| Formula | Symmetry | Case | Functional | Remark | Result |
|---|---|---|---|---|---|
| amorphous Al2O3 with 7.2 OH per nm² | - | reaction O-H* + BuCCH → O-(BuCCH·H)* (BuCCH = 1-hexyne), 1.11 nm² cell | rev-vdW-DF2//r2SCAN+rVV10 | not checked against measurements; includes a surface proton's move; one patch of a glass that a learned potential made; other bonds change too; the slab has a lower form | adsorbed-product state energy with respect to the isolated reactants -0.73 eV |
| Si(100)-(2×1), with one H on each dimer atom | - | reaction HfCp2Me2 → Hf(C5H5)2Me* + Me* (opening one of the surface's Si-Si bonds; HfCp2Me2 = bis(cyclopentadienyl)dimethylhafnium), 1.18 nm² cell, gas at 10 Pa | transition-state theory on ωB97M-V//r2SCAN+rVV10 | r2SCAN+rVV10 missed its lab check on sticking probabilities; a lower path may exist; with estimated vibrations | log10 of the surface reaction rate constant relative to the adsorbed state, k in s⁻¹, T = 250 °C -10.4 |
| Si–C bond-breaking reaction of Si(CH₂SiH₃)₂F-CH₂SiH₃ (a cluster modeling SiC or SiCO) with HF₂⁻ in water | - | 1 M etchant, +3 explicit H2O, direct reaction, no adduct formed | ωB97M-V/C-PCM//B3LYP-D4 | this method missed its lab check; the change with temperature is unreliable; B3LYP-D4 and ωB97M-V disagree, so the saddle may be misplaced | per-bond log10 TST rate (rate in s⁻¹) for 1 M etchant at T = 80 °C -13.1 |
| densified amorphous SiO₂ network | - | one Ar atom, at the minimum-energy site of one simulation cell, centre 2.99 Å from the closest atom of the guest-free glass, closest contact Ar···O = 3.03 Å | PBE0-D3(BJ) on r2SCAN+rVV10 geometries | not checked against measurements; the glass is a bond-switching model | energy of solution from the gas phase (negative if energetically favourable) -0.08 eV |
| hydroxylated monoclinic ZrO₂(1̄11) with 4.5 bridging OH nm⁻² | - | reaction O-H* + Mo(MeCp)(CO)2(NO) → O-Mo(CO)2(NO)* + MeCpH (Mo(MeCp)(CO)2(NO) = dicarbonyl(methylcyclopentadienyl)(nitrosyl)molybdenum), 1.33 nm² surface unit cell | HSE06-D3(BJ)//r2SCAN+rVV10 | not checked against measurements | adsorbed-product state energy with respect to the isolated reactants -0.29 eV; net reaction energy with reactants and products at infinite separation 0.14 eV; E_des of the gaseous product 0.44 eV |
| clean (100)-oriented TiN surface | - | dicarbonyl(methylcyclopentadienyl)(nitrosyl)molybdenum adsorbed on a full inhibitor layer of acetic acid (bound by AcOH → C2H3O2* + ½ H2; 5.6 per nm²), 1.78 nm² surface unit cell | optB88-vdW//r2SCAN+rVV10 | not checked against measurements | molecular ΔE_ads (negative for binding) -0.61 eV |
| adsorbed BC on Al-terminated θ-CuAl₂(001) | - | - | rev-vdW-DF2 | this method missed its lab check | formation energy w.r.t. BH₃(g) + CH₄(g) + H₂(g) 0.98 eV |
| titanium disilicide | Fddd | point defect Inᵢ | RPBE on r2SCAN geometries | not checked against measurements; it pushes an atom of Si off its site | solution energy of In relative to bulk In 3.93 eV |
| an intermediate of the gas-phase ligand exchange Sc(N(CH3)2)3 + AlH3 → ScH(N(CH3)2)2 + AlH2(N(CH3)2) | - | singlet, with both the old and the new bonds | PBE0-D3(BJ)//ωB97X-D3(BJ) | not checked against measurements | H_rel (298 K, separated reactants as zero) -218.9 kJ mol⁻¹ |
| Ta₂Se₃ | P2₁/m | after r2SCAN structural relaxation, unit cell with b < a < c | r2SCAN+SOC + Boltzmann transport with a constant mean free path | the same calculation in r2SCAN missed its lab check; a component's sign depends on the scattering that is assumed; so anisotropic that a polycrystal's value can lie far from the mean | directional mean of the ordinary Hall coefficient for ω_cτ ≪ 1 at 295 K (R_H < 0 for electrons) 9.37 ×10⁻¹⁰ m³/C |
| short-circuited metal-ferroelectric-metal capacitor of P4mm PbTiO₃(001) with RuO₂-terminated SrRuO₃(001) as the metal | - | 17 cation planes thick, ending in PbO, cubic perovskite SrRuO3 strained to fit the film, abrupt single-domain model, with Sr in place of all the outermost cations at its top interface, polarized away from the top interface, at the interface that the polarization points toward | r2SCAN+rVV10 | not checked against measurements | interlayer spacing between the last cation layer of the film and the first electrode layer 1.78 Å; corrugation of the electrode plane nearest the film 0.08 Å; areal Bader charge density of the nearer half of the electrode -2.47 e/nm²; Bader atomic charge averaged over the film's outermost O atoms -1.17 e; maximum height of the film's O atoms above its outermost cation plane -0.24 Å |
| the gas-phase abstraction Si(CH3)3(N(CH3)2) + OH → Si(CH2)(CH3)2(N(CH3)2) + H2O | - | - | PBE0-D3(BJ)//ωB97X-D3(BJ) | the same calculation in ωB97M-V missed its lab check on activation energies | Δ‡H at 298 K (doublet PES, referenced to separated reactants) -21.8 kJ mol⁻¹ |
| amorphous In-Ga-Zn oxide (In:Ga:Zn = 1:1:2) | - | Zn atom (bonded to 4 O; 3.50 Å from the defect) at an O vacancy (charge +2; the missing O was bonded to 3 In and 1 Zn; nearest metals In at 2.1 Å, In at 2.2 Å, Zn at 2.4 Å, In at 2.8 Å and Zn at 3.5 Å) | HSE06 on r2SCAN geometries | such values missed their lab check; a learned potential made the glass; includes a lasting rearrangement of the glass | C_Q(⁶⁷Zn) -29.3 MHz |
| 4H-SiC(000-1), with one H on each top C atom | - | etch step (*Si)3CH + HCl(g) → (*Si)2CH2 + *SiCl (HCl breaking the C-Si back bond), 0.98 nm² cell | HSE06-D3(BJ)//r2SCAN+rVV10 | not checked against measurements; on the hexagonally stacked one of this polytype's two terraces | reactant adsorption energy (negative if bound) -0.20 eV |
| Al3Li | Pm-3m | Al on Li's site | PBEsol + dilute-defect thermodynamics | not checked against measurements; defects are too plentiful for the dilute model | effective defect formation energy in the stoichiometric compound at low temperature 0.23 eV |
| zinc- and zirconium-codoped wurtzite GaN, with 16.7% and 16.7% of cation sites occupied, respectively | - | (0001) film, in-plane biaxial strain 0%, a single quasi-random Ga₃₂Zn₈Zr₈N₄₈ configuration | PBEsol | not checked against measurements | a lattice parameter 3.268 Å; cell parameter c 5.217 Å |